First-principles data

compound, symmetry, functional, result
Ag₂CrS₂F, #164, r²SCAN, volumetric mass density 5.92 g cm⁻³; energy above the lowest-energy combination of other phases 202 meV atom⁻¹; cohesive energy E_c 3.53 eV atom⁻¹
calcium bismuth iodide Ca₃BiI₃, #194, r2SCAN+rVV10, volumetric mass density 4.41 g cm⁻³; cohesive energy E_c 3.37 eV atom⁻¹